Simulation summary

GGA-PBE gives barium lead tin oxide (Ba4PbSn5O15) (space group P4/mmm, no. 123) (under +4.5% shear between [100] and [001]) (remark: doubtful) a direction-averaged hole mass mh (harmonic mean) of 1.088 m0.
GLLB-SC predicts that indium gallium oxide (InGaO3) (space group R3c, no. 161) (-3% isotropic strain within the (11-20) plane) (remark: doubtful) has a direction-averaged hole mass mh (harmonic mean) of 1.625 m0.
AM05 gives sodium hexafluoroindate (Na3InF6) (space group Fm-3m, no. 225) (remark: doubtful) a direction-averaged hole mass mh (harmonic mean) of 2.741 m0.
PBE+D3(BJ) predicts that CuAlI3Br (space group Cm, no. 8) (under 1.5 GPa) has a direction-averaged hole mass mh (harmonic mean) of 0.779 m0.
GGA-PBE gives ScBN2 (space group Cm, no. 8) (-1% isotropic strain within the (001) plane) (remark: doubtful) a direction-averaged hole mass mh (harmonic mean) of 0.792 m0.
GGA-PBE predicts that Mg2SnSiO6 (space group R3, no. 146) (remark: doubtful) has a direction-averaged hole mass mh (harmonic mean) of 2.125 m0.
GGA-PBEsol gives magnesium beryllium hydride (MgBe2H6) (space group C222, no. 21) (remark: doubtful) a direction-averaged hole mass mh (harmonic mean) of 1.362 m0.
GGA-PBEsol predicts that ScAlNb2O8 (space group C222) (+2.4% biaxial strain in the (010) plane) (remark: doubtful) has a direction-averaged hole mass mh (harmonic mean) of 3.404 m0.
GGA-PBEsol gives cadmium zinc selenide (Cd3ZnSe4) (space group Pm, no. 6) a direction-averaged hole mass mh (harmonic mean) of 0.186 m0.
r²SCAN predicts that Mg4As2O9 (space group P-3, no. 147) (under 4 GPa) (remark: doubtful) has a direction-averaged hole mass mh (harmonic mean) of 2.389 m0.
DFT-LDA gives SnSi3C4 (space group P-43m, no. 215) (ε = +1.6% along [111], all other strain components zero) a direction-averaged hole mass mh (harmonic mean) of 0.617 m0, a strain energy of 4.115 meV/atom and a σ (uniaxial, tension positive) of 7.223 GPa.
GGA-PBEsol predicts that CuPt-ordered InGaP2 (space group R3m, no. 160) has a direction-averaged hole mass mh (harmonic mean) of 0.160 m0.